{"compound": "La₂SSe₂", "space_group": "P6̄m2", "system": "point defect V_{Se}×, 35-atom cell, from the pure elements", "method": "MACE-MPA-0 (machine-learned potential)", "formation energy E_f [eV]": 1.82}